Simulation summary

| Compound | Symmetry | System | Method | Remark | Result |
|---|---|---|---|---|---|
| zinc-blende gallium phosphide | F-43m | (N_P–V_Ga) defect complex, charge -2, spin 1/2, about C1 symmetry, nucleus: P with 4 Ga at 2.36 to 2.41 Å, 7.45 Å from the atom with the most spin | HSE06 hybrid DFT | - | spin density integrated over the atom's Voronoi cell 0.031 electrons; net s-electron spin within the atom's projector augmented-wave sphere 0.002 electrons; p-orbital spin population in the atom's PAW sphere 0.018 electrons |
| InAl7N8 | Cm | interstitial Au, an ordered alloy | r2SCAN meta-GGA | - | d_NN(Au–N) at q = +1 2.00 angstrom |
| Zn/Sn co-substituted wurtzite GaN with cation-site fractions of 8.33% Zn and 8.33% Sn | - | fully relaxed, one Ga40Zn4Sn4N48 SQS, lowest unconstrained polarization switching pathway found for 48 f.u. | DFT (PBEsol) | not checked against measurements | energy barrier for polarization reversal 107.5 meV per formula unit |
| amorphous In-Ga mixed oxide with a molar In-to-Ga ratio of 1:2 | - | Ga atom (neighbours O at 1.84, 1.88 and 1.90 Å; H at 1.51 Å; nearest metal In at 2.85 Å; 1.51 Å from the defect) at an O vacancy holding one H (charge -1; as H on metal; the missing O was bonded to 1 In and 2 Ga; nearest metals Ga at 1.7 Å, Ga at 1.9 Å, In at 2.2 Å, In at 3.2 Å and Ga at 3.5 Å) | HSE06 on r²SCAN geometries | such values missed their lab check; a learned potential made the glass; the structure isn't a minimum in HSE06; metals trap two of the electrons, and in HSE06 such forms are almost never as stable as charge +1 | C_Q(⁷¹Ga) -35.0 MHz; electric-field-gradient (EFG) asymmetry η 0.24 |
| amorphous Ga-Zn mixed oxide with a molar Ga-to-Zn ratio of 5:1 | - | O atom (bonded to 1 Ga and 3 Zn; 3.82 Å from the defect) at an O vacancy (charge 0; the missing O was bonded to 1 Ga and 2 Zn; nearest metals Ga at 1.5 Å, Zn at 1.6 Å, Zn at 2.5 Å, Ga at 3.2 Å and Ga at 3.5 Å) | r2SCAN meta-GGA | such values missed their lab check; a learned potential made the glass | C_Q(¹⁷O) 2.58 MHz; electric-field-gradient (EFG) asymmetry η 0.74 |
| OH-terminated α-cristobalite SiO2(101) with 4.9 single Si-OH groups per nm² | - | band of the Zr-O stretch of OH bonded to Zr (mixed with the bend of OH bonded to Zr; 2 modes per cell) at the reacting site before the step Zr-O-H* + HfCl4 → Zr-O-HfCl3* + HCl (earlier: ZrCl4 binds at O-H and loses Cl as HCl, then H2O replaces the grafted group's Cl with OH, releasing HCl (three times)), 1.6 nm² per periodic cell | r²SCAN+rVV10 | such values missed their lab check in r2SCAN+rVV10; less sure, as it couples to atoms that were held | harmonic wavenumber of the lowest mode in the band 530 cm-1; harmonic wavenumber of the highest mode in the band 550 cm-1; harmonic IR band position for out-of-plane polarization 530 cm-1; infrared absorption wavenumber (harmonic approx., in-plane field) 548 cm-1 |
| pristine (0001) facet of α-phase Al2O3 | - | surface Al atom (bonded to 4 O, and to Cl of the adsorbate; 0.8 Å above the adsorbate-free surface's top heavy atom) beside reacted WOCl4 (split into Cl2OW (on Al and O) and 2 × Cl (on Al)), at a coverage of 0.73/nm² | HSE06 ΔSCF on r²SCAN+rVV10 geometries | its lab check passed, but had no case like this; its calibration, in a metal, may not carry over; other products may be lower | BE(Al 2p3/2) relative to E_vac of the surface prior to adsorption (single-line experimental calibration) 78.70 eV |
| amorphous Si2N2O with 1.7 NH2, 3.4 OH and 3.4 NH per nm² | - | etch step (*N)(*O)2SiF + HF(g) → (*N)(*O)SiF2 + *OH (HF breaking the Si-O back bond), at the Si that starts bonded to F at 1.59, O at 1.62, O at 1.62 and N at 1.70 Å, whose 1.62 Å bond breaks, 1.18 nm² cell | rev-vdW-DF2//r²SCAN+rVV10 | not checked against measurements; its edge-sharing tetrahedra may be unusually reactive; one patch of a glass that a learned potential made; one site of one small amorphous model; the surface is metastable, as it has a lower form | energy of the product state with respect to the non-interacting reactants -0.34 eV |